DFT results

At the r2SCAN level, LaNi2Ru3 [P6/mmm, #191] shows a V/N of 16.0 A^3/atom.